Computed values

Calculations on In2GaB2AlAs6 (Cm) with r2SCAN (remark: doubtful: it includes the strain energy of another functional's geometry) yield a mixing energy relative to In2Ga3AlAs6 and In2B3AlAs6 in the Cm structure of -9.659 meV atom⁻¹.